Simulation summary

According to r²SCAN with half a core hole, an O atom (neighbours Zn at 1.88 Å (which has 3 O), Ga at 1.89 Å (4 O), Zn at 2.07 Å (4 O), Zn at 2.09 Å (4 O); 2.21 Å from the defect) at an O vacancy (charge +2; the missing O was bonded to 2 Ga and 3 Zn; nearest metals Zn at 2.1 Å, Ga at 2.2 Å, Zn at 2.4 Å, Zn at 2.4 Å and Ga at 2.8 Å) in amorphous InGaZnO4 of low density (5.53 g/cm³) (remark: such values missed their lab check; a learned potential made the glass; includes a lasting rearrangement of the glass) has a defect-induced shift of the same atom's O K-edge onset of -0.12 eV and a defect-induced shift of the same atom's O K-edge absorption centroid of -0.23 eV.